formula; space group; system; functional; result
PdNi2Zn; P4/mmm, #123; constrained to the PdNi2Al lattice; r²SCAN; magnetic moment per atom 0.33 μB/atom
YBiS; P4/nmm; -; rev-vdW-DF2; mean atomic volume 25.9 Å³ per atom